DFT results

A Ga atom (neighbours O at 1.88, 1.91, 1.95, 1.98 and 2.03 Å; nearest metal In at 3.05 Å; 2.95 Å from the defect) at interstitial H (charge +1; as a hydroxyl; nearest metals Ga at 2.4 Å, Ga at 2.5 Å, Ga at 2.9 Å, In at 3.0 Å and Ga at 3.1 Å) in amorphous In-Ga-O with In:Ga = 1:5 was studied in HSE06 on r2SCAN geometries (remark: such values missed their lab check; a learned potential made the glass; includes a lasting rearrangement of the glass), where its quadrupole interaction constant C_Q of the ⁷¹Ga nucleus equals -17.0 MHz and its EFG tensor asymmetry equals 0.78.

The etch step CH3Cl(g) → CH3 (on 1 As) + Cl (on 1 In) (CH3Cl breaking its C-Cl bond) on (110) face of InAs with no preadsorbed species (computational cell spanning 1.57 nm² in the surface plane) was studied in r2SCAN+rVV10, where its scissile Cl–C bond length in the transition structure equals 2.20 Å and its lower limit on the imaginary-mode frequency ν<sub>i</sub> at the saddle point equals 415 cm^-1.

The reaction O-V(NMe2)3* → O-VH(NMe2)2* + MeN=CH2 (β-hydride elimination; following O-H* + V(NMe2)4 → O-V(NMe2)3* + HNMe2; the grafted V is bonded to one O of the surface) on α-cristobalite SiO<sub>2</sub>(101) surface with a single-silanol density of 4.9 nm⁻² (cell cross-section 1.63 nm² parallel to the surface) was studied in transition-state theory on r2SCAN+rVV10 (remark: not checked against measurements; the products lie above the transition state; the reference surface isn't in its lowest form), where its decadic logarithm of the kinetic constant in 1/s from the starting configuration of the reaction path at 100 °C equals -16.0, its decadic logarithm of the kinetic constant in 1/s from the starting configuration of the reaction path at 200 °C equals -10.0, its decadic logarithm of the kinetic constant in 1/s from the starting configuration of the reaction path at 300 °C equals -6.0 and its decadic logarithm of the kinetic constant in 1/s from the starting configuration of the reaction path at 400 °C equals -3.2.

wurtzite Ga<sub>0.67</sub>Sc<sub>0.33</sub>N(0001) sandwiched between short-circuited Hf(0001) electrodes (thickness 8 cation planes, ordered alloy with minority-cation zigzag chains, hcp Hf at the film's in-plane lattice, single-domain, layers numbered from the interface with negative bound charge (P pointing away from it)) was studied in r2SCAN+rVV10 (remark: not checked against measurements; an interface reacted), where its out-of-plane polar offset Δz(cation–anion) at cation plane 1 equals 2.85 Å, its out-of-plane polar offset Δz(cation–anion) at cation plane 2 equals 0.62 Å, its out-of-plane polar offset Δz(cation–anion) at cation plane 3 equals 0.57 Å, its out-of-plane polar offset Δz(cation–anion) at cation plane 4 equals 0.58 Å, its out-of-plane polar offset Δz(cation–anion) at cation plane 5 equals 0.59 Å and its out-of-plane polar offset Δz(cation–anion) at cation plane 6 equals 0.62 Å.